ordered Mg₀.₂₅Cd₀.₇₅Te in I4̄2m, no. 121, (110) plane strained biaxially by -0.75% by PET-OMat-S (machine-learned potential) -> E(ε) − E(0) 0.662 meV/atom, average in-plane normal stress (+ tensile, − compressive) -0.412 GPa
Ta₂VTiHfC₅ in Pm, no. 6, (001) plane strained biaxially by +0.8% by MACE-MPA-0 (machine-learned potential) -> E(ε) − E(0) 2.505 meV/atom, average in-plane normal stress (+ tensile, − compressive) 4.585 GPa
intermetallic Co₂Pt₂NiAl in C2/m, no. 12, uniaxial strain ∥ [001]: +3%, transverse dimensions constant by EAM (force field) -> E(ε) − E(0) 9.356 meV/atom, uniaxial stress (+ tensile, − compressive) 7.575 GPa
intermetallic V₃Ni in Pm3̄n, no. 223, uniaxial strain ∥ [111]: -3%, transverse dimensions constant by PET-OMAD-S (machine-learned potential) -> E(ε) − E(0) 11.39 meV/atom, uniaxial stress (+ tensile, − compressive) -10.18 GPa
Ba₃As₂Sb in P6̄2m, no. 189, (101̄0) in-plane biaxial strain of -3.6%, no out-of-plane cell relaxation by hybrid DFT (HSE06) (remark: doubtful: two programs disagree under PBEsol) -> E(ε) − E(0) 25.15 meV/atom
lithium hexahydridoplatinate(IV) (Li₂PtH₆) in Fm3̄m, no. 225, -1% uniaxial deformation along [110] by DFT (r2SCAN) -> E(ε) − E(0) 0.094 meV/atom, uniaxial stress (+ tensile, − compressive) -0.636 GPa
Ta6Mo in I4/mmm, -1.5% biaxial strain in the (110) plane by EAM (force field) -> E(ε) − E(0) 8.202 meV/atom, average in-plane normal stress (+ tensile, − compressive) -5.097 GPa
intermetallic Fe₅Co₂Ni in R3m, no. 160, (0001) plane strained biaxially by +1.2% by MEAM (force field) -> E(ε) − E(0) 4.099 meV/atom, average in-plane normal stress (+ tensile, − compressive) 4.661 GPa
intermetallic Co₃Cu₃Al₂ in Amm2, no. 38, (001) plane strained biaxially by +0.75% by MACE-MPA-0 (machine-learned potential) -> E(ε) − E(0) 0.983 meV/atom, average in-plane normal stress (+ tensile, − compressive) 1.750 GPa
GaMgSiN₃ in Cc, no. 9, (001) in-plane biaxial strain of +2%, no out-of-plane cell relaxation by SevenNet-l3i5 (machine-learned potential) -> E(ε) − E(0) 11.36 meV/atom, average in-plane normal stress (+ tensile, − compressive) 7.800 GPa
ScBiS3 in R3c, -2% biaxial strain in the (0001) plane by DFT (r2SCAN) -> E(ε) − E(0) 6.782 meV/atom, average in-plane normal stress (+ tensile, − compressive) -2.224 GPa
D019 Ir₃W, strained +4.5% in shear between [112̄0] and [11̄00] by PET-OMat-S (machine-learned potential) -> E(ε) − E(0) 18.45 meV/atom, shearing stress (τ) 9.832 GPa